Computed values

Crystal & Symmetry & System & Method & Remark & Result \\
\hline
ZrCuIn & P63mc, hexagonal & cell parameters taken from ZrAuIn & HSE06 & - & lowest optical phonon at the zone centre (negative if imaginary) 86.19 cm⁻¹ \\
PdNiGe & P4/nmm, tetragonal & uniaxial strain ε = +1.5% along [110] & r²SCAN & - & lowest optical phonon at the zone centre (negative if imaginary) 94.34 cm⁻¹ \\
MoWSi2C4 & P3m1 & - & r²SCAN & - & lowest optical phonon at the zone centre (negative if imaginary) 77.07 cm⁻¹ \\
K2CaZrS4 & P2/m, monoclinic & - & PET-MAD-S 1.6 (machine-learned potential) & - & lowest optical phonon at the zone centre (negative if imaginary) 76.05 cm⁻¹ \\
SnGe4SSe4 & R3m & -3% uniaxial strain along [0001], other dimensions held & r²SCAN & - & lowest optical phonon at the zone centre (negative if imaginary) 39.20 cm⁻¹ \\
Rb2CdF6 & Fm-3m, cubic & - & vdW-DF-cx & - & lowest optical phonon at the zone centre (negative if imaginary) 20.14 cm⁻¹ \\
HfCrPt4 & Pmmm, orthorhombic & - & r²SCAN & not the ground state; doubtful & lowest optical phonon at the zone centre (negative if imaginary) 48.68 cm⁻¹ \\
RuSn2 & I4/mcm, tetragonal & biaxially strained by +2% in the (110) plane, cell otherwise fixed & PBEsol & - & lowest optical phonon at the zone centre (negative if imaginary) 70.07 cm⁻¹ \\
NiAu2In4 & R-3m, rhombohedral & - & r²SCAN & - & lowest optical phonon at the zone centre (negative if imaginary) 54.92 cm⁻¹ \\
HfZrPtS6 & P3m1, trigonal & biaxially strained by +2.25% in the (0001) plane, cell otherwise fixed & rVV10 & - & lowest optical phonon at the zone centre (negative if imaginary) 20.56 cm⁻¹ \\
tetragonal platinum(II) sulfide & - & uniaxially strained by -1.5% along [100], zero transverse strain & HSE06 & - & lowest optical phonon at the zone centre (negative if imaginary) 113.2 cm⁻¹ \\
rock-salt strontium oxide & Fm-3m, cubic & uniaxial strain ε = +1.5% along [001] & PBEsol & - & lowest optical phonon at the zone centre (negative if imaginary) 167.5 cm⁻¹ \\
NbMnRuIr & F-43m, cubic & (111) in-plane biaxial strain of -0.5% & PET-OMat-S (machine-learned potential) & - & lowest optical phonon at the zone centre (negative if imaginary) 159.8 cm⁻¹ \\
Li2ZnSiSe2S2 & C2, monoclinic & - & MACE-MPA-0 (machine-learned potential) & - & lowest optical phonon at the zone centre (negative if imaginary) 76.02 cm⁻¹ \\
Heusler ZrPd2Al & - & - & HSE06 & - & lowest optical phonon at the zone centre (negative if imaginary) 48.96 cm⁻¹ \\
TiPtSi & F-43m, cubic & under 6 GPa pressure & PBEsol & - & lowest optical phonon at the zone centre (negative if imaginary) 274.3 cm⁻¹; mean lattice thermal conductivity at 300 K 39.81 W/(m K); mean lattice thermal conductivity at 300 K with a single isotope of each element 41.83 W/(m K) \\
BaCaSi4 & P-3m1, trigonal & - & PBEsol & - & lowest optical phonon at the zone centre (negative if imaginary) 102.3 cm⁻¹; resistivity from phonons at 300 K (in the basal plane) 19.39 μΩ cm; resistivity from phonons at 300 K (along c) 44.66 μΩ cm; electron-phonon coupling constant λ 0.304; electrons' mean free path at 300 K 10.57 nm \\
La6As2SbBi3 & C2/m, monoclinic & - & PET-MAD-S 1.6 (machine-learned potential) & - & lowest optical phonon at the zone centre (negative if imaginary) 46.08 cm⁻¹ \\
NaGeCl3 & R3c & +2.25% biaxial strain in the (0001) plane & r2SCAN+D3(BJ)-ATM & - & lowest optical phonon at the zone centre (negative if imaginary) 40.37 cm⁻¹; mean electronic relative permittivity 2.796; long-wavelength refractive index (mean over directions) 1.672; birefringence (extraordinary less ordinary index) -0.037 \\
magnesium iodide (MgI2) & R-3m, rhombohedral & - & rVV10 & - & lowest optical phonon at the zone centre (negative if imaginary) 59.96 cm⁻¹ \\
TeSe2 & C2 & - & rVV10 & doubtful: it relaxed to a cell whose proportions differ from the given one's by over 8% & lowest optical phonon at the zone centre (negative if imaginary) 99.58 cm⁻¹ \\
LaAlSn2 & P-3m1, trigonal & - & HSE06 & - & lowest optical phonon at the zone centre (negative if imaginary) 55.05 cm⁻¹ \\
In2AlGaS4 & Cm & +1% biaxial strain in the (010) plane, other dimensions held & r²SCAN & - & lowest optical phonon at the zone centre (negative if imaginary) 35.84 cm⁻¹; mean electronic relative permittivity 7.437; long-wavelength refractive index (mean over directions) 2.727 \\
Sc3Se2S2 & C2/m, monoclinic & (001) in-plane biaxial strain of +1% & r²SCAN & - & lowest optical phonon at the zone centre (negative if imaginary) 102.6 cm⁻¹ \\